| Crystal | Space group | Case | Method | Remark | Result |
|---|---|---|---|---|---|
| CuPY (110) surface | I4₁md | 6.9-Å-thick slab | GGA-PBEsol | - | calculated E_g 0.00 eV |
| KH2PO4 | Fdd2 | Si substituting for P, 1 in 4 | TASK | - | net spin magnetisation per cell 1 μB; maximum atom-resolved spin moment 0.425 μB |
| InNiBi | F-43m | (110) surface, 11.2 Å film | optPBE-vdW | - | work function φ 4.38 eV |
| Mo₆Ti (100) surface | Fmmm | 7.8-Å-thick slab | LDA | doubtful: it includes the strain energy of another functional's geometry | surface energy 3.61 J m⁻² |
| MoN₇Ti₄Zr₂ | P-1 | - | LDA | - | mean density of states in a window of roughly ±0.4 eV centred on E_F 0.447 states/eV per atom |
| O₃Sn₂Zn | Pmn2₁ | neutral O vacancy (next to 1 Sn and 2 Zn), 24 atoms per supercell | PBE0 | - | calculated maximum gap around the Fermi energy 1.784 eV; calculated gap between the highest occupied and lowest unoccupied levels 1.784 eV |
| GePtRh | F-43m | - | r2SCAN+rVV10+SOC | - | mean density of states in a window of roughly ±0.4 eV centred on E_F 0.341 states/eV per atom |
| PdV (001) surface | P4/nmm | 11.9-Å-thick slab | optB86b-vdW | - | work function φ 5.08 eV |